Calculated properties

## (10-10)-oriented hexagonal PdZrSi surface (P-62m, no. 189), 22.8 Å thick layer
PET-OMat-S (machine-learned potential) results
surface formation energy: 2.04 J/m2

## (10-10)-oriented hexagonal SnIrSc surface (P-62m, no. 189), 19.5 Å thick layer
PET-MAD-S 1.6 (machine-learned potential) results
surface formation energy: 1.70 J/m2

## (110)-oriented tetragonal BeGeSb2 surface (I-42d, no. 122), 8.2 Å thick layer
r2SCAN+D3(BJ) results
surface formation energy: 0.91 J/m2

## (110)-oriented tetragonal Al5Co4Nb surface (P4/mmm, no. 123), 6.0 Å thick layer
MACE-MPA-0 (machine-learned potential) results
surface formation energy: 2.00 J/m2

## (110)-oriented orthorhombic NiRh3 surface (Pmmm, no. 47), 8.6 Å thick layer
DFT (LDA) results
remark: doubtful: it includes the strain energy of another functional's geometry
surface formation energy: 2.71 J/m2

## (100)-oriented tetragonal Al4CoRu3 surface (I4/mmm, no. 139), 10.4 Å thick layer
mBEEF results
remark: doubtful: it includes the strain energy of another functional's geometry
surface formation energy: 2.54 J/m2

## (11-20)-oriented trigonal RhMgRbCl6 surface (P312, no. 149), 12.5 Å thick layer
DFT (LDA) results
remark: doubtful: it includes the strain energy of another functional's geometry
surface formation energy: 0.45 J/m2

## (11-20)-oriented rhombohedral ZrBaP2 surface (R-3m, no. 166), 9.8 Å thick layer
DFT-PBEsol results
surface formation energy: 0.96 J/m2